Computed values

Task: estimate the MACE-MPA-0 (machine-learned potential) result for monoclinic CuZnScSe3 (Cm).
Answer: ΔH_f -0.84 eV/atom

Task: estimate the LDA result for ZrMo2Se8 (P-3m1) (remark: doubtful: it includes the strain energy of another functional's geometry).
Answer: ΔH_f -0.20 eV/atom

Q: What does r2SCAN give for monoclinic RbLiCuP (P21/m)?
A: The ΔH_f is -0.51 eV/atom.

Q: What does HSE06 give for Mg2AgGaTe3Se (Cm) (Cm order with 50% unlike pairs)?
A: The ΔH_f is -0.75 eV/atom.

Task: estimate the LDA result for rhombohedral ordered Mg0.2Zn0.8S0.4Se0.6 (R3m) (remark: doubtful: it includes the strain energy of another functional's geometry).
Answer: ΔH_f -0.82 eV/atom

Q: What does MACE-MPA-0 (machine-learned potential) give for tetragonal LaAgS (P4/nmm)?
A: The ΔH_f is -1.05 eV/atom.

Q: What does TM give for monoclinic Ge6Se5Te (C2/m) (remark: doubtful: it includes the strain energy of another functional's geometry)?
A: The ΔH_f is -0.16 eV/atom.

Task: estimate the r2SCAN+rVV10 result for trigonal MoNi3Si5 (P3m1).
Answer: ΔH_f -0.28 eV/atom

Q: What does HSE06 give for hexagonal BaCo2Si (P63/mmc) (remark: doubtful)?
A: The ΔH_f is -0.29 eV/atom.

Q: What does TM give for W3Ru3AgAl (Pmm2)?
A: The ΔH_f is 0.29 eV/atom.

Task: estimate the HSE06 result for Rb2NaNbO4 (I-42m).
Answer: ΔH_f -2.20 eV/atom

Task: estimate the SOGGA result for Zr4Ni4LiAg (P4/mbm).
Answer: ΔH_f -0.31 eV/atom

Q: What does HSE06 give for trigonal RbGeBiI6 (P312)?
A: The ΔH_f is -0.79 eV/atom.

Q: What does MACE-MPA-0 (machine-learned potential) give for trigonal CoAu2AgIn (P3m1)?
A: The ΔH_f is 0.12 eV/atom.

Q: What does r2SCAN give for monoclinic HgZn2Te3 (Cm) (chemically ordered, Cm)?
A: The ΔH_f is -0.43 eV/atom.

Task: estimate the r2SCAN result for monoclinic KTiSe2 (C2/c).
Answer: ΔH_f -1.41 eV/atom